perovskite CaTiO<sub>3</sub> with 1 Al and 1 Nb both substituting for Ti per 8 formula units, minimum-energy configuration among those sampled, fully optimized, P-1 symmetry, a ≤ b ≤ c in pseudocubic notation; LDA (remark: not checked against measurements); unit-cell edge length a 3.760 Å; length of lattice vector b 3.768 Å; cell length c 3.772 Å; volume per f.u. 53.44 Å3; average inter-octahedral bond angle at the shared anions 153.6 degrees; maximum deviation of the cell angles from 90° 1.0 degrees
B3-type Al<sub>0.83</sub>Sc<sub>0.17</sub>N with Ga at 50% cation-site occupancy, fully relaxed, single Ga<sub>24</sub>Al<sub>16</sub>Sc<sub>8</sub>N<sub>48</sub> SQS; r2SCAN+rVV10; unit-cell edge length a 4.510 Å
CaTiO<sub>3</sub> perovskite, (111) film clamped to the lattice of SrRuO3, space group Pc, pseudocubic axes a ≤ b ≤ c; r2SCAN+rVV10 (remark: not checked against measurements); unit-cell edge length a 3.844 Å; length of lattice vector b 3.844 Å; cell length c 3.871 Å; volume per f.u. 57.13 Å3; average inter-octahedral bond angle at the shared anions 154.3 degrees; maximum deviation of the cell angles from 90° 2.0 degrees
zinc blende GaN co-doped with 12.5% Ca and 12.5% Hf on the cation sites, fully relaxed, single Ga<sub>36</sub>Ca<sub>6</sub>Hf<sub>6</sub>N<sub>48</sub> SQS; LDA (remark: not checked against measurements); unit-cell edge length a 4.596 Å